orthorhombic palladium monosilicide, -3.6% (100) biaxial strain, out-of-plane dimension fixed by DFT-PBEsol (remark: without LO-TO splitting) → highest-frequency Γ mode without LO–TO splitting 425 cm^-1
Al3B2P3As2 (R3m), +1.5% biaxial strain in the (0001) plane by DFT-HSE06 → computed lowest direct bandgap 1.275 eV, E(ε) − E(0) 5.084 meV per atom, direction-averaged in-plane stress σ_ip (positive for tension) 2.995 GPa
trigonal TiCuAl₄ (P3m1) by DFT-PBEsol → lowest optical-branch frequency at the BZ center (negative for an imaginary mode) 75.34 cm^-1, phonon-induced electrical resistivity parallel to the basal plane at 300 K 24.37 μΩ·cm, phonon contribution to the c-axis resistivity at 300 K 53.50 μΩ·cm, total EPC strength λ 0.817, electron mean free path at 300 K 4.202 nm
MgBe2F6 (P-31m) by DD-RSH-CAM → computed energy gap 15.53 eV
rhombohedral BaIrNiCu (R3m) by DFT-r2SCAN → ab-plane ρ × λ 16.76 10⁻¹⁶ Ω m², ρ_0λ along c 122.7 10⁻¹⁶ Ω m²
cubic Mn₃Pb (Fm3̄m) by DFT-PBEsol (remark: not the ground state) → net magnetic moment μ 1.79 μB/atom
tetragonal MnCo₅P (P4/mmm) by DFT-r2SCAN → net magnetic moment μ 1.37 μB/atom
rhombohedral ZrSi₅N₈ (R3̄m) by DFT-PBEsol → computed energy gap 1.49 eV
trigonal Sn₄Zn₂SeTe₅ (P3m1) by DFT-PBEsol → electronic density of states near the Fermi level (within about 0.4 eV) 0.271 states/eV per atom
trigonal GaBP₂ (P3m1), [11̄00] axis strained uniaxially by +1% by WC → computed lowest direct bandgap 0.967 eV
Ca4AsSe2Cl (I4/mmm) by DFT (LDA) → VRH shear modulus G 34.87 GPa, E_VRH 85.08 GPa, second-order elastic constant C11 126.0 GPa, second-order elastic constant C12 17.98 GPa, second-order elastic constant C13 18.35 GPa, second-order elastic constant C33 97.39 GPa
monoclinic Ag₃AlGa₂O₆ (C2/m) by QSGW → computed lowest direct bandgap 3.296 eV